SrCo3P2 (space group C2/m) by r2SCAN → ρλ along the worst axis 50.0 ×10⁻¹⁶ Ω m², transport spin polarisation 48 %
LaCoAl4 (space group Pmma, #51) by r2SCAN → single-crystal elastic constant C44 83.0 GPa, single-crystal elastic constant C55 49.8 GPa, single-crystal elastic constant C66 93.6 GPa
Zr5Ir6Zn (space group Immm, #71) by r2SCAN → V/N 17 A^3/atom
ScTiCoIr (space group F-43m, #216) by r2SCAN → magnitude of the Ti spin magnetic moment with spin-orbit coupling 0.22 μB, magnitude of the Co spin magnetic moment with spin-orbit coupling 1.54 μB, magnitude of the Ir spin magnetic moment with spin-orbit coupling 0.16 μB, spin contribution to the total magnetic moment with SOC 1.01 μB per formula unit
Ca2Ni3RhGa4 (space group P-4m2) by r2SCAN → electron occupation of the 3d subshell per nickel atom 8.9, band center ε_3d − EF of occupied Ni states -1.85 eV, electron occupation of the 4d subshell per rhodium atom 8.5, band center ε_4d − EF of occupied Rh states -2.57 eV, electron occupation of the 4s subshell per gallium atom 1.3, band center ε_4s − EF of occupied Ga states -6.65 eV
Tl2MgCl3F (space group Immm, #71) by r2SCAN+rVV10 shifted to the HSE06 gap → index of refraction along a at a wavelength of 589 nm 2.09, refractive index along the b axis at 589 nm 2.11, refractive index at 589 nm for light polarized along c 2.05
TlCuCoCl4 (space group I-4) by r2SCAN+U+rVV10 → Curie temperature 4.5 K, MFA critical temperature Tc 5.9 K, paramagnetic Curie–Weiss temperature 5.9 K, width of the magnon spectrum 2.2 meV, Dsw 6.3 meV Å², Aex 0.04 pJ/m
Sc2CoPdC (space group P4/mmm, #123) by r2SCAN → λ at the reflectance dip 390 nm, reflectivity at the dip 35 %
Ir2SnSb (space group Pmc21, #26), 119Sn Mössbauer effect by r2SCAN → chemical isomer shift of tin relative to SnO2 or CaSnO3 1.52 mm/s, quadrupole splitting (QS) at the Sn site -0.84 mm/s, principal EFG component Vzz at the Sn site 9.70 ×10²¹ V/m², Sn quadrupolar asymmetry parameter ηQ 0.56
Th6Mn23-type Y6Fe23 by r2SCAN → average QTAIM charge of Y 1.45 e, average QTAIM charge of Fe -0.37 e
Co3Cu2Al8 (space group Cmmm, #65) by r2SCAN → unscreened plasma energy of the conduction electrons 4.83 eV, minimum unscreened plasma energy over polarizations 4.01 eV, position of the lowest plasmon resonance 17.21 eV, −ε1/ε2 at 633 nm 0.19, fraction of incident sunlight absorbed by an opaque specimen 40 %, visible transmittance T_vis at a film thickness of 10 nm 35 %
rock-salt LuSe (space group Fm-3m) by r2SCAN → unscreened plasma energy of the conduction electrons 6.85 eV, position of the lowest plasmon resonance 13.13 eV, −ε1/ε2 at 633 nm 2.1, fraction of incident sunlight absorbed by an opaque specimen 28 %, visible transmittance T_vis at a film thickness of 10 nm 69 %, mean imaginary dielectric constant ε₂ due to interband transitions at wavelengths of 800 to 2500 nm 3.7
Rb2Na4P6O18·6H2O (space group P-1, #2) by r2SCAN → single-crystal elastic constant C44 17.8 GPa, single-crystal elastic constant C55 15.0 GPa, single-crystal elastic constant C66 16.6 GPa, single-crystal elastic constant C14 -6.0 GPa, single-crystal elastic constant C15 -1.7 GPa, single-crystal elastic constant C16 6.9 GPa
TiNb2Ga (space group P4/mmm) by r2SCAN → absorptive part of the interband relative permittivity at 0.5 eV 62, absorptive part of the interband relative permittivity at 0.75 eV 70, absorptive part of the interband relative permittivity at 1 eV 43, absorptive part of the interband relative permittivity at 1.25 eV 35, absorptive part of the interband relative permittivity at 1.5 eV 27, absorptive part of the interband relative permittivity at 2 eV 31
CsTlGeO4 (space group P21/m, #11) by r2SCAN shifted to the HSE06 gap → principal refractive index at 589 nm (axis inclined 31° to c) 1.88, refractive index along the b axis at 589 nm 1.94, n(589 nm) at 12° from the a axis 2.01
Na3PaTi2Te6 (space group C2/m, #12) by r2SCAN+rVV10 → net magnetization 0.3 μB per atom